DFT results

PBE0-D3(BJ)/SMD//B3LYP-D4 predicts that acid-promoted hydrolysis of the Si–C linkage in Si(OH)3–CH(SiH3)2 (model compound for SiC or SiCO) with aqueous H3O⁺ (3 further explicit waters, etchant at 1 mol/L, dissociative path) (remark: this method missed its lab check; probably too high, as the hydronium must stay beside the bond) has an effective activation Gibbs energy at 25 °C (maximum rise above the lowest preceding minimum, reactants included) of 167.4 kJ/mol and a lg(k/s⁻¹) per bond from Eyring theory at 25 °C and c(etchant) = 1 mol/L of -16.5.
PBE0-D3(BJ)/SMD//B3LYP-D4 predicts that the breaking of the Si-N bond by OH⁻(aq) in SiN_x modeled as the cluster Si(NH2)2(OH)-NHSiH3 (1 further explicit water, etchant at 1 mol/L, associative path) (remark: this method missed its lab check; with so few waters the separated reactants lie too high, so the etchant seems too reactive; ωB97M-V's Si-N barriers are far below those from measured etch rates) has an effective activation Gibbs energy at 25 °C (maximum rise above the lowest preceding minimum, reactants included) of 56.7 kJ/mol and a lg(k/s⁻¹) per bond from Eyring theory at 25 °C and c(etchant) = 1 mol/L of 2.9.
ωB97M-V/SMD//B3LYP-D4 gives the aqueous cleavage of the Si-O bond of SiF3-OB(OH)3⁻ (a cluster model of borosilicate glass) by acid hydrolysis with H3O⁺ (3 further explicit waters, etchant at 1 mol/L, associative path) (remark: this method missed its lab check) an effective activation Gibbs energy at 25 °C (maximum rise above the lowest preceding minimum, reactants included) of 25.1 kJ/mol, a lg(k/s⁻¹) per bond from Eyring theory at 25 °C and c(etchant) = 1 mol/L of 8.4 and a per-bond log_10(k_TST/L mol⁻¹ s⁻¹) at 25 °C in the dilute limit of 9.1.
PBE0-D3(BJ)/SMD//B3LYP-D4 gives the hydrolytic cleavage of the Si–H bond in Si(SiH3)(OH)2-H (a cluster representing silicon) in liquid water (3 further explicit waters, in pure water, associative path) (remark: this method missed its lab check) an effective activation Gibbs energy at 25 °C (maximum rise above the lowest preceding minimum, reactants included) of 83.3 kJ/mol and a lg(k/s⁻¹) per bond from Eyring theory in pure H2O at 25 °C of -1.8.
LC-ωPBE-D3(BJ)/SMD//B3LYP-D4 predicts that the aqueous cleavage of the Si-N bond of Si(NH2)3-NH2 (a cluster model of silicon nitride) by water (helped by acetic acid) (3 further explicit waters, etchant at 1 mol/L, an alternative to the lowest path found, associative path) (remark: this method missed its lab check; ωB97M-V's Si-N barriers are far below those from measured etch rates) has an effective activation Gibbs energy at 25 °C (maximum rise above the lowest preceding minimum, reactants included) of 43.9 kJ/mol.
LC-ωPBE-D3(BJ)/SMD//B3LYP-D4 gives the Ge–Ge bond-breaking reaction between water and GeH(GeH3)(SiH3)-GeH3 (a cluster representing SiGe) under aqueous conditions (3 further explicit waters, in pure water, an alternative to the lowest path found, direct path with no adduct) (remark: this method missed its lab check; rough, as a constrained structure stands in for a saddle; ωB97M-V's barriers for Ge and SiGe are far above those from measured etch rates) an effective activation Gibbs energy at 25 °C (maximum rise above the lowest preceding minimum, reactants included) of 190.1 kJ/mol.
r2SCAN-D4/SMD//B3LYP-D4 predicts that Si-N bond breaking by H3PO4(aq) in SiCN modeled as a Si(NH2)3-N(CH3)SiH3 cluster (3 further explicit waters, etchant at 1 mol/L, associative path) (remark: this method missed its lab check; probably overstates the barrier, as another protonated group would leave first; ωB97M-V's Si-N barriers are far below those from measured etch rates) has an effective activation Gibbs energy at 25 °C (maximum rise above the lowest preceding minimum, reactants included) of 35.1 kJ/mol and a lg(k/s⁻¹) per bond from Eyring theory at 25 °C and c(etchant) = 1 mol/L of 6.6.
r2SCAN-D4/SMD//B3LYP-D4 predicts that the aqueous cleavage of the Si-O bond of Si(CH2NH2)(OH)2-OSiH3 (a cluster model of a low-k film or a silane's monolayer) by OH⁻ (3 further explicit waters, etchant at 1 mol/L, associative path) (remark: this method missed its lab check) has an effective activation Gibbs energy at 25 °C (maximum rise above the lowest preceding minimum, reactants included) of 60.9 kJ/mol and a lg(k/s⁻¹) per bond from Eyring theory at 25 °C and c(etchant) = 1 mol/L of 2.1.
r2SCAN-D4/SMD//B3LYP-D4 predicts that the reaction Si(SiH3)2F-SiH3 + HF2⁻ (Si-Si cleavage, aqueous, Si cluster model) (3 further explicit waters, etchant at 1 mol/L, associative path) (remark: this method missed its lab check; B3LYP-D4 and ωB97M-V disagree, so the saddle may be misplaced) has an effective activation Gibbs energy at 25 °C (maximum rise above the lowest preceding minimum, reactants included) of 74.0 kJ/mol and a lg(k/s⁻¹) per bond from Eyring theory at 25 °C and c(etchant) = 1 mol/L of -0.2.
PBE0-D3(BJ)/SMD//B3LYP-D4 gives the breaking of the silicon-silicon bond in Si(OH)3-SiH3 (a molecular model of silicon) by HCl under aqueous conditions (3 further explicit waters, etchant at 1 mol/L, its parts already together, direct path with no adduct) (remark: this method missed its lab check) an effective activation Gibbs energy at 25 °C (maximum rise above the lowest preceding minimum, reactants included) of 122.3 kJ/mol and a log10 of the Eyring rate constant per bond (s⁻¹) at 25 °C and 1 M preassociated etchant of -8.6.
PBE0-D3(BJ)/SMD//B3LYP-D4 predicts that the aqueous cleavage of the Si-Si bond of SiH2(OH)-Si(GeH3)3 (a cluster model of SiGe) by HF (3 further explicit waters, etchant at 1 mol/L, associative path) (remark: this method missed its lab check) has an effective activation Gibbs energy at 25 °C (maximum rise above the lowest preceding minimum, reactants included) of 66.2 kJ/mol and a lg(k/s⁻¹) per bond from Eyring theory at 25 °C and c(etchant) = 1 mol/L of 1.2.
DLPNO-CCSD(T)/CBS//B3LYP-D4 plus ωB97M-V/SMD solvation predicts that B–O cleavage of [B(OH)F2-OSiH3]⁻(aq) by HF2⁻(aq) (borosilicate glass cluster model) (3 further explicit waters, etchant at 1 mol/L, an alternative to the lowest path found, dissociative path) (remark: this method missed its lab check; continuum solvation is poor at so high a charge) has an effective activation Gibbs energy at 25 °C (maximum rise above the lowest preceding minimum, reactants included) of 106.9 kJ/mol.
DLPNO-CCSD(T)/CBS//B3LYP-D4 plus ωB97M-V/SMD solvation predicts that the aqueous cleavage of the Si-O bond of Si(OH)2F-OSiH3 (a cluster model of SiO2) by HF (no further explicit waters, etchant at 1 mol/L, an alternative to the lowest path found, associative path) (remark: this method missed its lab check; the vibrations don't confirm a saddle) has an effective activation Gibbs energy at 25 °C (maximum rise above the lowest preceding minimum, reactants included) of 110.2 kJ/mol.
PBE0-D3(BJ)/SMD//B3LYP-D4 predicts that Ge-Ge bond cleavage in GeH(GeH3)(OH)-GeH3 (a cluster model of germanium) by HF2⁻ in aqueous solution (3 further explicit waters, etchant at 1 mol/L, direct path with no adduct) (remark: this method missed its lab check; ωB97M-V's barriers for Ge and SiGe are far above those from measured etch rates) has an effective activation Gibbs energy at 25 °C (maximum rise above the lowest preceding minimum, reactants included) of 124.6 kJ/mol and a lg(k/s⁻¹) per bond from Eyring theory at 25 °C and c(etchant) = 1 mol/L of -9.0.
DLPNO-CCSD(T)/CBS//B3LYP-D4 plus ωB97M-V/SMD solvation predicts that the cleavage of the silicon–chlorine bond by aqueous F⁻ on a halogen-etched silicon surface modeled as a SiH(SiH3)2–Cl cluster (3 further explicit waters, etchant at 1 mol/L, an alternative to the lowest path found, associative path) (remark: this method missed its lab check; rough, as a constrained structure stands in for a saddle) has an effective activation Gibbs energy at 25 °C (maximum rise above the lowest preceding minimum, reactants included) of 37.5 kJ/mol.
PBE0-D3(BJ)/SMD//B3LYP-D4 gives the wet chemical oxidation of the Si-Si bond of SiH2(OH)-SiH2OH (Si cluster model) with aqueous H2O2 (3 further explicit waters, etchant at 1 mol/L, an alternative to the lowest path found, multistep oxidation) (remark: this method missed its lab check) an effective activation Gibbs energy at 25 °C (maximum rise above the lowest preceding minimum, reactants included) of 77.5 kJ/mol.